First-principles data

compound; space group; method; remark; result
Bi3O4F; P2/c; r²SCAN; -; energy of formation -1.52 eV per atom
MgIn19; P4/mmm; r²SCAN; -; "interband ε2 (0.5 eV) 157; interband ε2 (0.75 eV) 64; interband ε2 (1 eV) 43; interband ε2 (1.25 eV) 39; interband ε2 (1.5 eV) 40; interband ε2 (2 eV) 14"
Ti6Mn5In; Immm; r²SCAN; -; "nearest neighbours (Ti–Mn) 2.60 Å; nearest neighbours (Ti–In) 2.85 Å"
Nb6PdGa; Pm-3; r²SCAN; metallic, and in good metals electrons carry most of the heat; "bulk over shear modulus 2.55; longitudinal sound speed 5.63 km/s; transverse sound speed 2.86 km/s; mean sound speed 3.20 km/s; Debye temperature 369 K; minimum lattice thermal conductivity 0.95 W/(m K)"
BaCa2LaTe4; P2/m; r²SCAN+rVV10; -; bulk modulus 43 GPa
SrGa2Sn2; I4/mmm; r²SCAN; -; "interband ε2 (0.5 eV) 30; interband ε2 (0.75 eV) 13; interband ε2 (1 eV) 8.7; interband ε2 (1.25 eV) 7.1; interband ε2 (1.5 eV) 8.3; interband ε2 (2 eV) 30"
Nb4InC2O; P-6m2; r²SCAN; -; states at the Fermi level 0.35 per eV per atom
Ta5Fe; P4/mmm; r²SCAN; -; bulk modulus 200 GPa
Lu2Ir3Si5; Ibam; r²SCAN; -; "colour CIELAB (L*) 69; colour CIELAB (a*) 5; colour CIELAB (b*) 1; colour CIELAB (C*) 5"
K2Ba2O3; C2/m; HSE06; -; "computed least direct gap 2.66 eV; computed band gap with spin-orbit coupling 2.23 eV"
Ba8SrMg4H; I4/m; r²SCAN; -; energy of formation -0.07 eV per atom
BaPtAl2; R-3m; r²SCAN; -; "plasma frequency 4.50 eV; rms Fermi velocity 5.97 ×10⁵ m/s; resistivity times mean free path 16.5 ×10⁻¹⁶ Ω m²; lowest plasma frequency 2.43 eV; highest plasma frequency 5.24 eV; resistivity times mean free path along best axis 13.0 ×10⁻¹⁶ Ω m²"